Calculated properties

tetragonal Bi2 Fe1 Hf2 Pt1 [I-42d, no. 122] / r²SCAN / mean atoms-in-molecules (AIM) basin volume for Hf 15.7 Å^3 / mean atoms-in-molecules (AIM) basin volume for Fe 16.7 Å^3 / mean atoms-in-molecules (AIM) basin volume for Pt 25.4 Å^3 / mean atoms-in-molecules (AIM) basin volume for Bi 26.5 Å^3